| crystal | space group | case | experimental value | functional | remark | surface formation energy [J/m²] |
|---|---|---|---|---|---|---|
| (110)-oriented W surface | Pm-3n | 8.0 Å film | W (Im-3m): mean surface energy = 2.8 J/m² (solid-vapor surface) | hybrid DFT (HSE06) | doubtful: it includes the strain energy of another functional's geometry | 4.08 |
| (0001)-oriented Pd3Cu surface | P6_3/mmc | 8.9 Å film | - | BEEF-vdW | - | 1.27 |
| (100)-oriented BeCd2SeTe2 surface | I-4m2 | 8.5 Å film | - | MS0 | - | 0.29 |
| (100)-oriented Mn3Ga2Al2 surface | C2/m | 8.1 Å film | - | HISS | doubtful: it includes the strain energy of another functional's geometry | 1.24 |
| (001)-oriented Pt2Cu surface | Cmcm | 9.7 Å film | - | rev-vdW-DF2 | - | 2.26 |
| Nb8Ni | I4/mmm | (110) surface, 6.8 Å film | - | DFT (PBEsol) | - | 2.57 |
| (001)-oriented Pu2Pt surface | Pnma | 4.6 Å film | - | PBEsol+SOC | - | 1.15 |
| (110)-oriented FeRhPd surface | P4/nmm | 3.8 Å film | - | DFT (PBEsol) | - | 2.38 |
| (100)-oriented Rb2AsOF5 surface | I4mm | 8.9 Å film | - | r2SCAN+D3(BJ) | - | 0.27 |
| (11-20)-oriented SrBeAsH surface | P3m1 | 5.9 Å film | - | DFT-LDA | doubtful: it includes the strain energy of another functional's geometry | 1.04 |
| CdZnS2 | Pmc21 | (110) surface, 3.4 Å film | - | DFT (r2SCAN) | - | 0.35 |
| (10-10)-oriented Sc6PtTe2 surface | P-62m | 6.7 Å film | - | r2SCAN+SOC | doubtful: it includes the strain energy of another functional's geometry | 0.87 |
| (11-20)-oriented AgAuPdSn surface | P3m1 | 6.2 Å film | - | TM | doubtful: it includes the strain energy of another functional's geometry | 1.06 |
| (10-10)-oriented Zr6CuAs2 surface | P-62m | 6.4 Å film | - | DFT (PBEsol) | - | 1.89 |
| PtAl4Ge | P4/mmm | (101) surface, 10.3 Å film | - | BLYP | doubtful: it includes the strain energy of another functional's geometry | 0.60 |
| Zr3In2Al | P4/mmm | (110) surface, 8.7 Å film | - | BEEF-vdW | doubtful: it includes the strain energy of another functional's geometry | 1.37 |